a free-standing (111) slab of polar orthorhombic (Pca21) ZrO2 with 5 cation layers (polarization along c, fluorine substituted for oxygen 2:1 on both surfaces, 2 O replaced per surface per 46 Å² cell) was studied in r2SCAN+rVV10 (remark: not checked against measurements; it may have no barrier to the lower form; only metastable; the k-mesh can miss a band edge), where its electron affinity (from the bulk band edge, polarization's positive face) equals 3.86 eV and its electron affinity (from the bulk band edge, polarization's negative face) equals 5.16 eV.